Calculated properties

We ran DD-r2SCAN on a niobium-for-hafnium substitution paired with hydrogen at an interstitial site in monoclinic HfO₂ (net spin 1 μB at charge -1 and 2 μB at charge -2, in a metastable form at charge -1) (remark: the pair isn't bound at some charges; the host also self-traps holes; such values missed their lab check) and found that its vertical emission energy if radiative (hole capture at charge -2) is 4.07 eV and its vertical photoionization energy (hole release from charge -1) is 6.10 eV.

When a manganese-for-gallium substitution paired with hydrogen at an interstitial site in GaN (net spin 4 μB at charge +1 and 5 μB at charge 0) is calculated with HSE06 hybrid DFT (remark: such energies were too low in their lab check), the vertical emission energy if radiative (electron capture at charge +1) is 1.35 eV, the vertical photoionization energy (electron release from charge 0) is 2.80 eV, the vertical emission energy if radiative (hole capture at charge 0) is 0.41 eV and the vertical photoionization energy (hole release from charge +1) is 1.86 eV.

When Mg on Hf's site next to a vacancy of O in HfZrO4 (Pc) (on the O site with 2 Hf + 1 Zr neighbours at a mean 2.11 Å, net spin 1 μB at charge +1 and 0 μB at charge 0) is calculated with HISS (remark: one charge is never the lowest (negative U); such values missed their lab check), the vertical emission energy if radiative (electron capture at charge +1) is 3.65 eV.

When Au on Si's site next to Ga on Si's site in diamond cubic Si (Fd-3m) (net spin 1 μB at charge +1 and 2 μB at charge 0) is calculated with HISS (remark: the spin is unsure; such values missed their lab check), the vertical emission energy if radiative (electron capture at charge +1) is 1.07 eV, the vertical photoionization energy (electron release from charge 0) is 1.28 eV, the vertical emission energy if radiative (hole capture at charge 0) is 0.14 eV and the vertical photoionization energy (hole release from charge +1) is 0.36 eV.